Computed values

## the gas-phase protolysis ReF6 + CH3CH(CH3)OH → Re(CH3CH(CH3)O)F5 + HF
ωB97X-D3(BJ) results
length of the newly formed Re–O bond in the first product: 1.77 Å
MBO of the newly formed Re–O bond in product 1: 1.41
Hirshfeld partial charge on the Re atom of the first product: 0.85 e
H-F distance (new bond, second product): 0.93 Å
Mayer bond index for the H-F bond formed in the second product: 0.97